[HSE06] GaNa3I4 (space group I4/mmm), uniaxially strained by +1.5% along [110]: calculated direct band gap = 2.753 eV, elastic strain energy = 0.456 meV atom⁻¹, tension-positive uniaxial stress = 0.281 GPa
[r2SCAN] PbZn7O8 (space group P3m1), +4.5% biaxial strain in the (0001) plane, other dimensions held: electron band mass = 0.53 m_e
[HSE06] MnFe6Ge (space group P-6m2), +2.4% uniaxial strain along [11-20]: magnetization M = 2.57 μB/atom
[r2SCAN] BaCsI3 (space group Cmcm): volume per atom = 53.0 A^3/atom
[PBEsol] NiPtHf2Si4 (space group Pm): E_form = -0.66 eV per atom
[PET-OMat-S (machine-learned potential)] Fe12Si5 (space group R32): E_form = -0.28 eV per atom
[PBEsol] ZnPt3Sc4 (space group P4/mmm), +1.6% biaxial strain parallel to (001): density of states within about 0.2 eV of the Fermi energy = 0.575 states/eV per atom, average in-plane stress (σxx + σyy)/2 (tensile > 0) = 2.587 GPa
[r2SCAN] Fe5Te4 (space group I4/m): magnetization M = 1.51 μB/atom